{"compound": "Hg3Se5TeZn3", "space_group": "P3m1", "method": "SevenNet-l3i5 (machine-learned potential)", "VRH shear modulus G [GPa]": 15.16, "polycrystalline Young's modulus (Hill) [GPa]": 40.91, "C11 [GPa]": 64.14, "C12 [GPa]": 37.18, "C13 [GPa]": 30.52, "C33 [GPa]": 83.13}
{"compound": "Cs2HfBr5I", "space_group": "I4mm", "system": "-2% biaxial strain in the (110) plane", "method": "LAK", "reciprocal of the direction-averaged inverse hole effective mass [m_e]": 0.980}
{"compound": "Ba4BiNiO8", "space_group": "Cmmm", "method": "GGA-PBEsol", "E_f [eV atom⁻¹]": -2.1}
{"compound": "Ba2SnTe3", "space_group": "C2/c", "system": "at a pressure of 4.5 GPa", "method": "r²SCAN", "calculated lowest direct band-gap energy E_dir [eV]": 1.697}
{"compound": "LiCd2GaS4", "space_group": "I-4", "system": "+3% biaxial strain in the (001) plane", "method": "HSE", "calculated lowest direct band-gap energy E_dir [eV]": 2.793, "reciprocal of the direction-averaged inverse hole effective mass [m_e]": 0.566, "strain energy [meV/atom]": 7.482, "average in-plane normal stress (+ tensile, − compressive) [GPa]": 1.743}
{"compound": "Co3Rh2", "space_group": "I4/mmm", "system": "at a pressure of 6 GPa", "method": "OFR2", "calculated energy band gap [eV]": 0.0}
{"compound": "Al4GaN5", "space_group": "I-4", "method": "PET-MAD-S 1.6 (machine-learned potential)", "bulk modulus K [GPa]": 194}
{"compound": "MnNiSe2O8", "space_group": "P-3m1", "method": "HSE12s", "remark": "not the ground state", "min. optical phonon freq. at Γ (imag. as negative) [cm-1]": 57.53}
{"compound": "As2SnZn", "space_group": "Ama2", "method": "PET-OMAD-S (machine-learned potential)", "VRH shear modulus G [GPa]": 28.34, "polycrystalline Young's modulus (Hill) [GPa]": 72.96, "highest Γ-point phonon frequency of the simulation cell [cm-1]": 254.8, "configurational energy (I-42d ordering taken as zero) [meV/atom]": 14.39, "ν_H": 0.287, "longitudinal wave velocity of the polycrystalline aggregate [km s⁻¹]": 4.141, "expt.": "As2SnZn (I-42d): Young's modulus = 97.7 GPa"}
{"compound": "C5H4Br2OS2", "space_group": "C2/c", "system": "at a pressure of 4 GPa", "method": "vdW-DF-cx", "conduction-band effective mass [m_e]": 0.86}
{"compound": "Ag3InPd3Sb", "space_group": "Imm2", "method": "r²SCAN", "cell volume per atom [Å^3/atom]": 18}
{"compound": "K2YBiS4", "space_group": "P2/m", "method": "HSE", "cell volume per atom [Å^3/atom]": 27}
{"compound": "Cu2HfIn2Ni2Ti", "space_group": "I-4", "method": "r²SCAN", "cell parameter a [Å]": 6.312, "lattice parameter c [Å]": 12.55, "mass per unit volume [g cm⁻³]": 9.308, "mean NN distance [Å]": 2.596}
{"compound": "C5Hf2Nb2W", "space_group": "R3m", "method": "r²SCAN", "E_f [eV atom⁻¹]": -0.7}
{"compound": "Mo4Nb2Ti", "space_group": "R3m", "method": "r²SCAN", "cell volume per atom [Å^3/atom]": 17}
{"compound": "Ir2B3", "space_group": "P63/mmc", "method": "HSE", "E_f [eV atom⁻¹]": -0.2}
{"compound": "Co2Cu3Mo3", "space_group": "R32", "method": "optB88-vdW", "DOS near E_F (about ±0.2 eV) [states/eV per atom]": 0.993}
{"compound": "layered hexagonal MgMoN2", "method": "r²SCAN", "conduction-band effective mass [m_e]": 0.59}
{"compound": "Ga3Al5PAs7", "space_group": "R3m", "system": "at 1.5 GPa", "method": "r²SCAN", "reciprocal of the direction-averaged inverse hole effective mass [m_e]": 0.261}
{"compound": "MoS4W", "space_group": "Pmma", "method": "HSE06+D3", "cell volume per atom [Å^3/atom]": 18}
{"compound": "CGeSi4", "space_group": "Imm2", "method": "PET-OMat-S (machine-learned potential)", "cell volume per atom [Å^3/atom]": 17}
{"compound": "Cu4Sn2Sr", "space_group": "I4/mcm", "method": "PET-OMat-S (machine-learned potential)", "VRH shear modulus G [GPa]": 26.82, "polycrystalline Young's modulus (Hill) [GPa]": 71.93, "C11 [GPa]": 118.7, "C12 [GPa]": 50.21, "C13 [GPa]": 43.09, "C33 [GPa]": 176.7}
{"compound": "AgH2OCl", "space_group": "Pmma", "system": "-2% biaxial strain in the (001) plane", "method": "GGA-PBEsol", "conduction-band effective mass [m_e]": 0.35}
{"compound": "Al5NPAs3", "space_group": "Imm2", "system": "on the lattice of Ga5NPAs3", "method": "GGA-PBEsol", "reciprocal of the direction-averaged inverse hole effective mass [m_e]": 0.267}